Crystal & Space group & Method & Remark & Result \\
\hline
rubidium vanadium telluride RbVTe$_{3}$ & C222$_{1}$, no. 20 & PBEsol+DMFT & - & maximum dynamically screened moment of a d shell in the paramagnetic state 0.278 μB; highest instantaneous on-site magnetic moment of the d electrons 1.960 μB; quasiparticle mass enhancement factor m*/m$_{b}$ 1.262 \\
ordered In$_{0.5}$Ga$_{0.5}$SbSeTe$_{2}$ & Pm, no. 6 & r2SCAN+D3(BJ) & - & frequency of the lowest Γ-point optical mode (negative values denote imaginary frequencies) 20.08 cm⁻¹ \\
scandium aluminum silicide ScAlSi & I4/mmm, no. 139 & PET-OMat-S (machine-learned potential) & - & arithmetic mean of the Voigt and Reuss shear moduli 49.94 GPa; E$_{Hill}$ 127.2 GPa; elastic stiffness constant C$_{11}$ 153.2 GPa; elastic stiffness constant C$_{12}$ 79.88 GPa; elastic stiffness constant C$_{13}$ 39.93 GPa; elastic stiffness constant C$_{33}$ 216.6 GPa \\
vanadium niobium oxide VNbO$_{4}$ & Cmm2, no. 35 & DFT-HSE06 & doubtful & calculated E$_{gap}$ 1.5 eV \\
ordered Ba$_{0.5}$Ca$_{1.5}$BeN$_{2}$ & Amm2, no. 38 & LAK & - & energy of mixing ΔE$_{mix}$ (reference states: Ba$_{2}$BeN$_{2}$ and Ca$_{2}$BeN$_{2}$, both in space group I4/mmm) 109.1 meV atom⁻¹ \\
CaCu2Si & R-3m & HSE12s & - & volume per atom 18 Å3/atom \\
PtS (platinum monosulfide) & P4$_{2}$/m, no. 84 & DFT-r2SCAN & without LO-TO splitting & ω$_{max}$(Γ) 443 cm⁻¹ \\
Zr2InN & R3m & DFT-r2SCAN & - & DOS within ~0.2 eV of E$_{F}$ 0.425 states/eV per atom; mean Fermi velocity ⟨v$_{F}$⟩ 4.199 10⁵ m/s \\
TiSiO$_{4}$ (titanium orthosilicate) & Cmmm, no. 65 & DFT-HSE06 & - & calculated E$_{gap}$ 2.7 eV \\
beryllium cadmium zinc telluride Be$_{3}$Cd$_{2}$Zn$_{2}$Te$_{7}$ & R3m, no. 160 & PET-OMAD-S (machine-learned potential) & - & frequency of the lowest Γ-point optical mode (negative values denote imaginary frequencies) 21.19 cm⁻¹; isotropic average of the lattice thermal conductivity tensor at 300 K 6.561 W m⁻¹ K⁻¹; κ$_{lat}$ ⊥ c at 300 K 7.644 W m⁻¹ K⁻¹; c-axis component of the lattice thermal conductivity tensor at 300 K 4.394 W m⁻¹ K⁻¹; κ$_{l}$,avg (300 K, no isotope scattering) 6.875 W m⁻¹ K⁻¹ \\
Hg5 Mg1 Se4 Te2 & P31m, no. 157 & DFT-PBEsol & - & elastic stiffness constant C$_{44}$ 11.31 GPa; highest Gamma-point phonon wavenumber of the calculated cell 250.0 cm⁻¹; VRH Poisson's ratio 0.370; longitudinal sound speed in the polycrystalline material 2.949 km s⁻¹; speed of sound (shear waves, polycrystal) 1.339 km s⁻¹; Debye temperature derived from elastic moduli 144.2 K \\
tantalum palladium germanide TaPdGe & P-6m2, no. 187 & DFT (LDA) & - & DOS within ~0.2 eV of E$_{F}$ 0.699 states/eV per atom \\